Within r²SCAN, BaCsF3 [R-3, No. 148] is found to have a net magnetic moment μ of 0.0 μB/atom.
ZnMo2B2 [Pmmn, No. 59] was studied in a learned potential, quasi-harmonic to first order, on a structure that the potential relaxed and DFT didn't, where its thermal expansion coefficient along the c axis at 300 K from a machine-learned potential equals 11.7 ppm/°C.
NaLi5Sn2 [R3m] was studied in r²SCAN, where its hyperbolic bandwidth equals 0.00 eV, its chroma √(a*² + b*²) equals 13, its CIE 1976 lightness (L*) equals 67, its a* value equals 2, its colour coordinate b* equals -13 and its smallest principal plasma frequency ħω_p equals 4.07 eV.
Ga2NiSe2 [R3m, No. 160] was studied in r²SCAN, where its net magnetic moment μ equals 0.0 μB/atom.
Ca4GeSeS4 [I4] was studied in HSE, where its calculated bandgap energy equals 2.7 eV.
Within r²SCAN, BiTeO3F [P2_1/c, No. 14] is found to have an optical permittivity ε_opt of 4.64.
ZrHfSiI2 [P3m1, No. 156] was studied in r2SCAN+rVV10, where its smallest principal plasma frequency ħω_p equals 0.56 eV, its solar absorptivity of a planar surface equals 60 %, its plasmonic quality factor −ε1/ε2 at 633 nm equals 0.00 and its reflectance at 633 nm equals 23 %.
Within r2SCAN+rVV10, with polar phonons by Feynman's polaron, ZnRb2S2 [Ibam, No. 72] is found to have an electron large-polaron effective mass of 0.394 m0.
PaLaN2Se [Amm2, No. 38] was studied in r²SCAN, where its net magnetic moment μ equals 0.0 μB/atom.
Nb2Sn3CdBa6O18 [I4/m, No. 87] was studied in r²SCAN, where its bulk modulus equals 145 GPa.
ZrBa3O5 [Pmm2, No. 25] (temperature: 300) was studied in Boltzmann equation in r2SCAN, where its mean phonon Γ/ω at 300 K (r2SCAN BTE) equals 16.4 %.
Within r2SCAN+rVV10, KYO2 [R-3m] is found to have a density ρ of 4.20 g cm⁻³, an E_hull (compound itself excluded from the hull) of -154 meV atom⁻¹ and a cohesive energy Ec of 5.81 eV/atom.
RaThN2 [P63/mmc] was studied in HSE, where its calculated bandgap energy equals 1.2 eV.
Within r2SCAN+rVV10, LiNa5B2P4 [P2_1, No. 4] is found to have a formation energy per atom of -0.5 eV/atom.
Within GGA-PBE, Na3Ag3Sb2 [P-3m1] is found to have a density ρ of 4.19 g cm⁻³, an E_hull (compound itself excluded from the hull) of 53 meV atom⁻¹ and a cohesive energy Ec of 2.25 eV/atom.
Pd6PrSi4 [P-6m2, No. 187] was studied in r²SCAN, where its formation energy per atom equals -0.8 eV/atom.